DFT results

InPd2Hf (space group P4/mmm, no. 123) (at a (001) biaxial strain of +1.6%, indices referred to the ordered structure's axes) was studied in r2SCAN, where its density of states within about 0.4 eV of the Fermi level equals 0.468 states/eV per atom. Within r2SCAN, Pt3CoHf12 (space group Fm-3, no. 202) is found to have an energy of formation of -0.4 eV per atom. Within PBEsol, Ni_Au in sodium aurate (space group Cmcm, no. 63) (substitution level 1/8) is found to have a net spin moment of the cell of 1 μB and a largest spin moment on one atom of 0.536 μB. Ga5NPAs3(010) (space group Imm2, no. 44) (film thickness 7.6 Å) was studied in HSE06, where its ionization potential equals 5.2 eV. A neutral Ni vacancy (next to 2 Fe, 8 Ni and 2 Pt) in FePt3Ni12 (space group I4/mmm) (32-atom cell) was studied in r2SCAN, where its density of states within about 0.4 eV of the Fermi level equals 0.922 states/eV per atom, its spin polarisation near the Fermi level equals -65.75 %, its net spin moment of the cell equals 26.81 μB and its largest spin moment on one atom equals 3.282 μB. LuLaNa6As4 (space group C2/m, no. 12) was studied in OFR2 (remark: doubtful), where its mean electron mass equals 0.42 electron masses. The (100) surface of Ta3Ge2 (space group P4/mbm) (13.6 Å film) was studied in optPBE-vdW, where its work function equals 4.6 eV. Within PBEsol, neutral V_Ti (site 2 of 2) in Ti3Ta2C5 (space group R-3m, no. 166) (40 atoms per supercell) is found to have a density of states within about 0.4 eV of the Fermi level of 0.275 states/eV per atom. Cl_S (next to 3 Ti) in TiHf2S4Se2 (space group P-3m1, no. 164) (Cl doping level: 25%) was studied in PBE0, where its computed gap between filled and empty levels equals 0.000 eV, its net spin moment of the cell equals 1 μB and its largest spin moment on one atom equals 0.878 μB. SnZn5Sc6(010) (space group Cmmm, no. 65) (film thickness 7.1 Å) was studied in r2SCAN, where its density of states within about 0.2 eV of the Fermi level equals 0.915 states/eV per atom. Within r2SCAN, Cr_Hg in zinc-blende mercury selenide (space group F-43m, no. 216) (substitution level 1/16) is found to have a net spin moment of the cell of 3.926 μB and a largest spin moment on one atom of 3.556 μB. Within PBEsol, VHfCr2N4 (space group R3m, no. 160) (remark: doubtful) is found to have an elastic constant C13 of 196.7 GPa, an elastic constant C33 of 382.3 GPa, an elastic constant C44 of 184.9 GPa, a largest spin moment on one atom of 1.946 μB, a Poisson's ratio (Hill average) of 0.280 and a longitudinal speed of sound in a polycrystal of 7.124 km/s. Neutral V_K in InNaK2P2 (space group C2/c, no. 15) (supercell size: 24 atoms, reference: pure elements) was studied in LDA (remark: doubtful: it includes the strain energy of another functional's geometry), where its defect formation energy equals 2.0 eV. The (311) surface of γ′-Ni3Al (space group Pm-3m) (5.3 Å film) was studied in HSEsol, where its density of states within about 0.2 eV of the Fermi level equals 0.280 states/eV per atom, its spin polarisation near the Fermi level equals 9.77 % and its largest spin moment on one atom equals 0.899 μB. Within HSE06, Pt3Ti2(001) (space group Cmcm, no. 63) (film thickness 9.2 Å) (remark: doubtful: it includes the strain energy of another functional's geometry) is found to have a surface energy of 1.7 J/m². Within MS-PBEl, Ga2Cu2NiPdZr2 (space group P-4m2, no. 115) is found to have a density of states within about 0.4 eV of the Fermi level of 0.405 states/eV per atom. Within HSE12, As_Te (next to 1 In and 2 Sb) in a sheet of InBiSb2Te6 (substitution level 1/12) (remark: doubtful: the moment doesn't fit the electron count, so bands are partly filled on this k-mesh) is found to have a computed widest gap near the Fermi level of 0.440 eV, a computed gap between filled and empty levels of 0.000 eV, a net spin moment of the cell of 0.500 μB and a largest spin moment on one atom of 0.139 μB. Te_Br in BaH5O3Br (space group P4/nmm, no. 129) (substitution level 1/4) was studied in PBEsol+D3(BJ), where its net spin moment of the cell equals 1 μB and its largest spin moment on one atom equals 0.420 μB. CoCeGe3(100) (space group I4mm, no. 107) (film thickness 8.5 Å) was studied in PBEsol, where its density of states within about 0.2 eV of the Fermi level equals 1.718 states/eV per atom, its spin polarisation near the Fermi level equals 39.21 % and its largest spin moment on one atom equals 0.582 μB. Within HSE06, Cd3S2Te(010) (space group Imm2, no. 44) (film thickness 6.4 Å) is found to have an electron affinity of 3.7 eV. Within PBEsol, neutral Co_In in In3CoY8 (space group P6_3mc, no. 186) (supercell size: 24 atoms, reference: pure elements) is found to have a defect formation energy of 1.7 eV. Cu2GeSeTe2 (space group Imm2, no. 44) was studied in HSE12s, where its computed band gap equals 0.0 eV. Within SevenNet-0 (machine-learned potential), Ti_Pd in A15 PdV3 (space group Pm-3n, no. 223) (substitution level 1/8) is found to have a substitution energy of 1.0 eV. RbCsAu4AsP (space group F222) was studied in r2SCAN+rVV10, where its volume equals 33 Å³ per atom.